Computed values

We ran r2SCAN meta-GGA on A15 trichromium silicide and found that its energy required to separate the solid into free neutral atoms is 3.94 eV per atom.
We ran r2SCAN+rVV10 on BaMn$_2$Sb$_2$ in I4/mmm and found that its energy required to separate the solid into free neutral atoms is 3.69 eV per atom.